{"compound": "Cl2 adsorbed on the bare (111) facet of Pt", "system": "coverage 0.94 per nm², reacted: split into 2 × Cl (on Pt), 1 Cl-Cl bond opened", "method": "rev-vdW-DF2", "shortest interfacial Cl-Pt bond, adsorbate Cl to substrate Pt [Å]": 2.48}